{"compound": "Al3Ta", "space_group": "I4/mmm, #139", "system": "D022 lattice held at a constant hydrostatic pressure of 4 GPa and strained in tension along [001], other stresses relaxed, stress and strain counted from the state at pressure", "method": "r²SCAN", "remark": "past the first instability in r2SCAN", "strain enthalpy at 17.5% tensile strain [meV per atom]": 334.0, "strain enthalpy at 20% tensile strain [meV per atom]": 414.9, "strain enthalpy at 22.5% tensile strain [meV per atom]": 498.7, "strain enthalpy at 25% tensile strain [meV per atom]": 583.9, "strain enthalpy at 27.5% tensile strain [meV per atom]": 669.4, "strain enthalpy at 30% tensile strain [meV per atom]": 754.2}